Calculated properties

TiTaAlC (space group P63mc, no. 186) by HISS+SOC => volume per atom 14 Å3/atom
rhombohedral WS2, uniaxial strain ∥ [1-100]: +1.2% by HSE06+D3(BJ) => theoretical minimum direct band gap 2.255 eV; vs lab value: unstrained WS2 (3R, R3m): smallest direct gap 2.06 eV (77 K, A exciton transition energy, exciton binding not added)
BaTeI (space group Immm) by r2SCAN meta-GGA => lowest ω_opt(Γ) (< 0 if imaginary) 33.40 1/cm, one-third of the trace of the high-frequency dielectric tensor 4.360, static refractive index n(0) averaged over directions 2.088
VInF3 (space group Pm-3m, no. 221) by TPSSh => largest local magnetic moment (spin contribution) 2.663 μB
Na2InSbI6 (space group R3, no. 146) by HSE06 hybrid DFT => lowest ω_opt(Γ) (< 0 if imaginary) 29.98 1/cm
CuPd5As (space group P4/mmm, no. 123) by GGA-PBEsol => compression modulus 180 GPa
NaCaLuH6 (space group P-6), -1.5% biaxial strain in the (0001) plane, other dimensions held by r2SCAN meta-GGA => avg. NN distance rNN 2.163 Å, shortest Na–X distance (X in the first shell) 2.190 Å, longest Na–X distance (X = first-shell neighbor) 2.190 Å
In3Ga2Bi2 (space group C2/m, no. 12) by r2SCAN meta-GGA (remark: doubtful: it relaxed to a cell whose proportions differ from the given one's by over 8%; without LO-TO splitting) => highest optical phonon frequency at Γ 212 1/cm
PbHg2ZnTe4 (space group P-4m2, no. 115) by PET-OMat-S (machine-learned potential) => ΔEf -0.2 eV per atom
AgAuN4Te2 (space group P-1, no. 2) by HISS => theoretical minimum direct band gap 1.240 eV
ordered ZnS0.4Se0.6 (space group Imm2, no. 44), uniaxial strain ∥ [010]: +2.4% by Stillinger-Weber (force field) => volume per atom 22 Å3/atom
ZnCd4SSe4 (space group Imm2, no. 44), +3% shear deformation between [100] and [010] by r2SCAN meta-GGA => lowest ω_opt(Γ) (< 0 if imaginary) 34.18 1/cm